Crystal  Symmetry  System  Functional  Remark  Result
In$_{3}$Ir(110)  No. 62  13.9 Å film  r²SCAN  -  surface energy per unit area 0.88 J/m^2
In$_{3}$Ni(100)  No. 136  16.9 Å film  vdW-DF-cx  doubtful: it includes the strain energy of another functional's geometry  surface energy per unit area 0.88 J/m^2
V3Ru4Ni  I4/mmm  (100) surface, 6.3 Å film  r²SCAN  -  mean NN distance 2.468 Å; slab thickness between the outermost nuclei 4.426 Å; shortest interatomic distance 2.423 Å
trigonal HfSnTe4  P3m1, No. 156  I_Te defect (site 3 of 4), 1 in every 16 substituted  DFT-LDA  -  DOS near E$_{F}$ (about ±0.4 eV) 0.446 states/eV per atom
Ni$_{2}$TiHf(11-20)  No. 166  6.2 Å film  GGA-PBEsol  -  DOS near E$_{F}$ (about ±0.2 eV) 1.143 states/eV per atom
Sc2Ge2Se5  Cm  (010) surface, 10.9 Å film  HSE  -  calculated band-gap energy 2.17 eV
Al$_{5}$Ni$_{3}$Ru$_{2}$(100)  No. 65  4.1 Å film  r²SCAN  -  mean NN distance 2.489 Å; slab thickness between the outermost nuclei 2.166 Å; shortest interatomic distance 2.459 Å
GaSrBa$_{2}$  No. 123  La replacing Ba, 1 in 16  r²SCAN  -  lattice parameter a 4.180 Å; lattice constant c 10.57 Å; average distance from the impurity site to the 13 nearest atoms 3.981 Å; per-atom volume change ΔV/V$_{0}$ -1.603 %
PdNaO$_{6}$I  No. 149  S replacing O, 16.7% S  GGA-PBEsol  -  calculated largest energy gap near the Fermi level 1.189 eV; calculated HOMO-LUMO gap 1.189 eV
SnCuNi$_{2}$  No. 123  -  r²SCAN  -  DOS near E$_{F}$ (about ±0.4 eV) 0.491 states/eV per atom
MoCu$_{2}$Se$_{4}$  No. 121  ultrathin sheet, 2 layers  HSE12s  -  electron affinity χ 4.35 eV
RhCo2NiAl4  R-3m  -  DFT-LDA  -  calculated band-gap energy 0.00 eV